At the MACE-MPA-0 (machine-learned potential) level, tetragonal ReB (rhenium boride) (space group I41/amd) shows a volume of 10.1 Å³ per atom.

According to DFT-r2SCAN, RbAlAs (space group C2/m) has a volume of 27.8 Å³ per atom.